Simulation summary

We ran r2SCAN+rVV10 on α-NaFeO2-type SrHfN2 and found that its volume is 14.2 Å³ per atom.